Computed values

| compound | case | functional | remark | binding energy (positive if bound) relative to a free S atom (charge 0 before and after) [eV] | binding energy (positive if bound) relative to a free S atom (Fermi level at the CBM of amorphous InGaZnO4) [eV] |
|---|---|---|---|---|---|
| oxygen-vacancy–sulfur complex near the amorphous SiO<sub>2</sub>/amorphous InGaZnO<sub>4</sub> interface (model no. 2) | 1.7 Å deep in a-SiO<sub>2</sub>, measured from interface 1 | HSE06 | one site in one model; not checked against measurements | 5.24 | 5.24 |